Simulation summary

aqueous [Al(H3SiO4)2(H2O)4]⁺, octahedral, singlet, ligand bound by 2 O, protonated at O ×6; ligand, in any protonation state: silicate / ωB97M-V/SMD//B3LYP-D4 with no outer waters / WBI(Al–O_ligand): 0.51 / lowest Al–OH2 Wiberg bond index: 0.33 / highest WBI among the Al–H2O bonds: 0.34
[Al(NO2)(H2O)5]2+ cation in aqueous media, octahedral, singlet, ligand bound by 1 O; ligand, in any protonation state: nitrite / ωB97M-V/SMD//B3LYP-D4 with no outer waters / WBI(Al–O_ligand): 0.43 / lowest Al–OH2 Wiberg bond index: 0.36 / highest WBI among the Al–H2O bonds: 0.37